DFT results

## ordered SnS$_{0.5}$Se$_{1.5}$ in C2/m, No. 12, ordered C2/m structure with 46% unlike-atom pairs
r2SCAN0 results
computed band gap: 3.27 eV

## B$_{3}$N$_{4}$Sc in Cm, No. 8
GFN1-xTB (tight binding) results
computed band gap: 0.25 eV

## AlCo$_{3}$Ni$_{3}$Ru in R3m, No. 160
SevenNet-0 (machine-learned potential) results
shear modulus (Hill average): 36.66 GPa
Young's modulus (Hill average): 102.7 GPa
elastic constant C11: 293.6 GPa
elastic constant C12: 137.2 GPa
elastic constant C13: 90.30 GPa
elastic constant C33: 340.1 GPa

## Bi$_{2}$C$_{15}$O$_{15}$W$_{3}$ in P-1, No. 2, pressurized to 1.5 GPa
r2SCAN+rVV10 results
remark: without LO-TO splitting
top optical phonon: 2134 cm⁻¹

## Al2PSb in I-42d, -1.6% uniaxial strain along [100]
M06-2X results
computed band gap: 3.72 eV

## MgSn3O4 in I4mm, +1.2% shear strain between [110] and [001]
LDA results
hole mass (harmonic mean over directions): 0.924 m_e

## Fe$_{2}$TiZn in P4/mmm, No. 123, lattice parameters set to TiFe$_{2}$Cd values
LDA results
remark: doubtful
density of states within about 0.2 eV of the Fermi level: 1.408 states/eV per atom
mean Fermi velocity: 1.645 10⁵ m/s
spin polarisation near the Fermi level: -52.44 %
largest spin moment on one atom: 1.971 μB

## InSbSe$_{3}$ in Cc, No. 9
GGA-PBEsol results
volume: 27.4 Å³ per atom